Simulation summary

With DFT (r2SCAN), we obtain for a Zn atom (bonded to 4 O; 3.82 Å from the defect) at an O vacancy holding one H (charge -1; as H on metal; the missing O was bonded to 2 In and 1 Ga; nearest metals Ga at 1.6 Å, In at 2.1 Å, In at 2.7 Å, Ga at 3.5 Å and Ga at 3.6 Å) in a-InGaZnO4 cooled at a rate of 270 × 10¹² K/s (remark: not checked against measurements; a learned potential made the glass; it may ionize in a larger cell; metals trap two of the electrons, and in HSE06 such forms are almost never as stable as charge +1; without the cell's charged background, about 0.2 eV higher per unit of positive charge; with the core hole its sign may differ) a Zn 1s binding energy shift in the initial-state approximation, relative to the Zn mean in the pristine film of -0.18 eV and an initial-state chemical shift of the Zn 1s XPS binding energy from the same atom's defect-free value of 0.10 eV.